DFT results

MoSi2 [I4/mmm, no. 139], (001) cleavage through a layer of substitutional Se on Si sites, C11b structure, 2.44 Se per nm² or 1 per 4 primitive cells of the plane, charge-neutral cell, cleaved between atomic planes 1.33 Å apart, Si-terminated on both sides, Se at the relaxed surface after cleavage; r2SCAN meta-GGA; work function φ (of the face with Se): 4.49 eV
IrAl [Pm-3m, no. 221], (111) slab, 15.5 Å thick slab, stepped cut, 4.23 × 7.33 Å surface cell; r2SCAN meta-GGA (remark: r2SCAN probably overstates the clean faces' magnetism); work function φ: 4.90 eV
Cu [Fm-3m, no. 225], (100) cleavage through a layer of interstitial O, O coverage 3.92 atoms nm⁻² or 1 per 4 primitive 1×1 cells, no net cell charge, cleavage through a 1.79 Å interlayer gap, O on the relaxed free surface after separation; r2SCAN meta-GGA; work function φ (of the face with O): 5.04 eV
Al(111) (biaxial strain ε = +3%); DFT (PBEsol); work function φ: 3.98 eV
Co [P63/mmc], (10-11) surface, unreconstructed, terrace ending in a close pair of planes; DFT (PBEsol) (remark: not checked against measurements); work function φ: 4.96 eV [experiment: Co (phase not stated): work function = 5 eV (typical literature value)]
Ti [P63/mmc, no. 194], triangle-shaped titanium nanoisland containing 6 atoms on the (0001) terrace, enclosed by square-microfacet (A) steps, one atom high on bulk lattice sites, without reconstruction, 6×6 slab supercell; DFT (PBEsol); work function φ: 3.95 eV
WSi2, crystal surface cut parallel to the (5 4 -3) plane, C11b structure type, stepped surface vicinal to (110), no reconstruction; LDA on rescaled PBEsol geometries (remark: not checked against measurements); work function φ: 4.55 eV
Ni [Fm-3m], (354) surface, unreconstructed, vicinal to (111); DFT (PBEsol) (remark: not checked against measurements); work function φ: 4.93 eV [experiment: Ni (fcc, Fm-3m): work function = 5.15 eV]
PbTe [Fm-3m, no. 225], (111) slab, slab thickness 18.9 Å, surface cell 1×1, ions relaxed, plane spacing d = 1.89 Å at the cut, as-cut terminations Te and Pb; r2SCAN meta-GGA (remark: may depend on the slab's thickness); work function φ (on the side cut with Te outermost): 5.75 eV; work function φ (on the side cut with Pb outermost): 3.08 eV
ZnS [P63mc], (0001) surface, wurtzite structure, 18.8 Å slab, relaxed in the 1×1 cell, cut between atomic planes 2.34 Å apart, with Zn outermost on one side and S on the other; r2SCAN meta-GGA (remark: may depend on the slab's thickness); work function φ (on the side cut with Zn outermost): 2.98 eV; work function φ (on the side cut with S outermost): 7.49 eV
NiSi2, (597) slab, fluorite structure, unreconstructed, vicinal to (111), terraces terminated by a complete Si-Ni-Si trilayer, third most stable edge termination in PBEsol at mid-range chemical potentials, lowest-coordinated atom 4-fold Ni, Si deficit of 1 per period relative to bulk plus terraces; r2SCAN+rVV10 on rescaled PBEsol geometries (remark: not checked against measurements); work function φ: 4.67 eV
TiN [Fm-3m, no. 225], (223) slab, unreconstructed stepped surface off Ti-terminated (111), next-to-lowest-energy edge termination in PBEsol with chemical potentials midway between the pure-element limits, lowest-CN atom Ti with 3 neighbours, 0.33 extra N atoms per step period beyond the bulk and terrace stoichiometry; LDA on rescaled PBEsol geometries (remark: not checked against measurements); work function φ: 4.39 eV [experiment: TiN (Fm-3m): work function = 3.74 eV]